First-principles data

Si dangling bond (backed by two N and one O) with added OH near the interface of Si4O5N2 on Si(001), a-Si4O5N2 side of interface 1, d = 4.1 Å
functional: DFT (r2SCAN)
remark: one site in one model; the site was built around H, so may be tight; a lower structure may be missing; not checked against measurements
OH binding energy (positive = bound) vs. the free radical, charge state 0 before and after: 4.19 eV
binding energy (positive if bound) relative to a free OH radical (Fermi level at the VBM of Si): 4.19 eV
binding energy (positive if bound) relative to a free OH radical (Fermi level at mid-gap of Si): 4.19 eV
binding energy (positive if bound) relative to a free OH radical (Fermi level at the CBM of Si): 4.19 eV

SiO2 on Si(001) (model 3), Si dangling bond (backed by three Si, a centre of the Pb family) with added OH near the interface, 0.9 Å into the Si from interface 1
functional: DFT (r2SCAN)
remark: one site in one model; the site was built around H, so may be tight; a lower structure may be missing; includes a wider rearrangement of the stack; not checked against measurements
OH binding energy (positive = bound) vs. the free radical, charge state 0 before and after: 5.25 eV
binding energy (positive if bound) relative to a free OH radical (Fermi level at the VBM of Si): 5.25 eV
binding energy (positive if bound) relative to a free OH radical (Fermi level at mid-gap of Si): 5.25 eV
binding energy (positive if bound) relative to a free OH radical (Fermi level at the CBM of Si): 5.08 eV

an As dangling bond (backed by one Al, one Ga and one In) with added OH near the interface of Al2O3 on As-terminated In0.5Ga0.5As(001), 0.8 Å into the In0.5Ga0.5As from interface 2, the lower As-terminated (001) face of In0.5Ga0.5As against Al2O3
functional: HISS
remark: one site in one model; the defect moves or rebonds away from this site; the site was built around H, so may be tight; a lower structure may be missing; the passivant doesn't stay bonded at the defect; not checked against measurements
binding energy (positive if bound) relative to a free OH radical (Fermi level at mid-gap of In0.5Ga0.5As): 3.28 eV

Si dangling bond (backed by three Si) with added OH near the interface of Al2O3 on Si(001), 0.9 Å beneath the top (001) surface of Si in contact with Al2O3, interface 1
functional: DFT (r2SCAN)
remark: one site in one model; the site was built around H, so may be tight; a lower structure may be missing; the passivant also bonds to other atoms; not checked against measurements
OH binding energy (positive = bound) vs. the free radical, charge state 0 before and after: 4.61 eV
binding energy (positive if bound) relative to a free OH radical (Fermi level at the VBM of Si): 4.61 eV
binding energy (positive if bound) relative to a free OH radical (Fermi level at mid-gap of Si): 4.61 eV
binding energy (positive if bound) relative to a free OH radical (Fermi level at the CBM of Si): 4.23 eV

a Si dangling bond (backed by one Ge, one O and one Si) with added OH near the interface of HfO2/SiO2 on Si0.75Ge0.25(001) strained to Si, 0.6 Å into the Si0.75Ge0.25 from interface 1, the upper (001) face of Si0.75Ge0.25 against SiO2
functional: hybrid DFT (HSE06)
remark: one site in one model; the site was built around H, so may be tight; a lower structure may be missing; not checked against measurements
OH binding energy (positive = bound) vs. the free radical, charge state 0 before and after: 4.81 eV
binding energy (positive if bound) relative to a free OH radical (Fermi level at the VBM of Si0.75Ge0.25): 4.54 eV
binding energy (positive if bound) relative to a free OH radical (Fermi level at mid-gap of Si0.75Ge0.25): 4.81 eV
binding energy (positive if bound) relative to a free OH radical (Fermi level at the CBM of Si0.75Ge0.25): 4.81 eV